Simulation summary

Formula; Space group; Case; Functional; Remark; Result
Sn-O scission by HBr(aq) in Sn(CH3)(OH)2-OSn(OH)2CH3 (Sn-oxo resist cluster model); -; extra explicit H2O: 3, etchant: 1 mol/L, preassociated, pathway: metal binds incoming ligand first; ωB97M-V/C-PCM//B3LYP-D4; "this method missed its lab check; the change with temperature is unreliable; rough, as its top isn't a saddle; the metal has fewer neighbors than in many solids, so may react far more easily than its film; the metal may hold too few waters; ωB97M-V's barriers on metals are below measured ones; forms with a further bridge, which can be much lower, were left out"; log10(k_Eyring/s⁻¹) per bond at 80 °C with 1 mol/L pre-associated etchant 4.8
amorphous indium gallium zinc oxide with an atomic ratio of In:Ga:Zn = 1:2:1; -; "O atom (neighbours Ga at 1.82 Å (which has 4 O), In at 2.06 Å (4 O), In at 2.24 Å (5 O); 3.21 Å from the defect) at an O vacancy (charge +2; the missing O was bonded to 2 Ga and 1 Zn; nearest metals Zn at 2.1 Å, Ga at 2.7 Å, Ga at 2.9 Å, Ga at 3.3 Å and Ga at 3.3 Å)"; r2SCAN meta-GGA; "such values missed their lab check; a learned potential made the glass; includes a lasting rearrangement of the glass; the sign means little, as η is near 1"; "oxygen-17 quadrupolar coupling C_Q 4.72 MHz; asymmetry ηQ of the quadrupole coupling tensor 0.93"
bulk solid phase of Y2O3; Ia-3; etch reaction 1/2 Y2O3(s) + 3 HCOOH(g) → Y(HCOO)3(g) + 1.5 H2O(g); HSE06-D3(BJ)//r2SCAN+rVV10; only r2SCAN+rVV10 has a lab check's verdict; overall reaction energy per removed atom 0.69 eV
gas-phase dissociative electron attachment e⁻ + GeCl3(SMe) → GeCl2(SMe) + Cl⁻; -; -; B2GP-PLYP-D3(BJ)//ωB97X-D3(BJ); not checked against measurements; minimum energy thermochemically required for the reaction at 0 K 0.26 eV